We ran r2SCAN+rVV10 on C$_4$HBr$_2$NO$_2$ (#14) and found that its density-of-states mass of conduction electrons is 9.9 m_0, its effective conduction band density of states (300 K) is 7.8e+20 per cm³, its spacing of the two lowest CBs is 0.00 eV, its effective hole mass is 2.7 m_0, its hole density-of-states effective mass is 4.4 m_0 and its effective valence band density of states (300 K) is 2.3e+20 per cm³.

When Mg$_2$AgGa (#123) is calculated with r²SCAN, the reflectivity for light of wavelength 450 nm is 66 %, the reflectivity for light of wavelength 550 nm is 82 %, the reflectivity for light of wavelength 633 nm is 85 % and the reflectivity for light of wavelength 650 nm is 85 %.